{"formula": "8L WSe₂ (AbA BcB CaC AbA BcB CaC AbA BcB stacking)", "case": "stacking sequence read from the bottom up, capital letters denote anions", "xc": "optB86b-vdW", "remark": "not checked against measurements", "electrostatic potential offset of layer 8 relative to layer 7 (averaged over each layer's atoms, layers labelled from the bottom) [mV]": -58.5}